Simulation summary

1. Nb2SnReSe8 (Cm, No. 8): rev-vdW-DF2 volume 23 Å³/atom
2. CaLaCuTe3(110) surface (P2_1/m, No. 11), 7.7 Å film: GGA-PBEsol surface energy 0.5 J/m2
3. Ge5S2SeTe2(010) surface (Cm, No. 8), 7.9 Å film: GGA-PBEsol surface energy 0.3 J/m2
4. Pd5AgSi (P4/mmm, No. 123): AM05 density of states within about 0.4 eV of the Fermi level 0.577 states/eV per atom
5. Zr6Cu2PN (C2/m): TM (remark: doubtful: it includes the strain energy of another functional's geometry) energy of mixing from Zr3CuN and Zr3CuP in the Cmcm structure 12.82 meV/atom
6. In2Ga4AlAs7 (R3m, No. 160), neutral aluminum-on-gallium antisite defect (Al_Ga) (site 1 of 4), 56-atom cell, from the pure elements: GGA-PBEsol defect formation energy -0.2 eV
7. IrNi3(110) surface (P4/mmm, No. 123), 5.5 Å film: HISS (remark: doubtful: it includes the strain energy of another functional's geometry) surface energy 1.4 J/m2
8. GeO2 (Pna2_1, No. 33): r2SCAN+rVV10 energy of formation -1.8 eV/atom; vs expt.: GeO2 (phase not stated): formation enthalpy -580 kJ/mol (298 K)